Computed values

- c-[C(C(CH₂)₂)CH(O)CHC(CH₂)CHCH]* → c-[C(C(CH₂)₂)CH(O)CHC(CH)CHCH]* + H* on Ru(0001): rev-vdW-DF2 C-H distance in the transition state (breaking bond) 1.60 Å, magnitude of the transition state's imaginary frequency (rigid slab) 816 cm-1, net Bader charge on the adsorbate in the transition state -1.32 e, zero-point correction to the forward barrier -0.17 eV